Calculations on adsorbed SiCl2F2 on Ni/Si-terminated NiSi(111) with rev-vdW-DF2 (remark: this method missed its lab check on binding energies) yield a harmonic free energy of adsorption at 10 Pa and 200 °C of 0.86 eV, a harmonic free energy of adsorption at 10 Pa and 300 °C of 1.10 eV and a harmonic free energy of adsorption at 10 Pa and 400 °C of 1.33 eV.
With optB88-vdW//rev-vdW-DF2, we obtain for SiI3N(CH3)2 adsorbed on Si-terminated NbSi2(10-12) (remark: the same calculation in rev-vdW-DF2 missed its lab check on binding energies) a harmonic free energy of adsorption at 10 Pa and 200 °C of 0.42 eV, a harmonic free energy of adsorption at 10 Pa and 300 °C of 0.72 eV and a harmonic free energy of adsorption at 10 Pa and 400 °C of 1.03 eV.
Calculations on CH3C(CH3)NH on Mo(110) with RPBE//rev-vdW-DF2 (remark: the same calculation in rev-vdW-DF2 missed its lab check on binding energies) yield a harmonic free energy of adsorption at 10 Pa and 200 °C of 0.53 eV, a harmonic free energy of adsorption at 10 Pa and 300 °C of 0.82 eV and a harmonic free energy of adsorption at 10 Pa and 400 °C of 1.10 eV.
Calculations on SiCl2 adsorbed on Si-terminated MnP-type RhSi(011) (axes b < a < c) with RPBE//rev-vdW-DF2 (remark: the same calculation in rev-vdW-DF2 missed its lab check on binding energies) yield a harmonic free energy of adsorption at 10 Pa and 200 °C of -0.58 eV, a harmonic free energy of adsorption at 10 Pa and 300 °C of -0.32 eV and a harmonic free energy of adsorption at 10 Pa and 400 °C of -0.07 eV.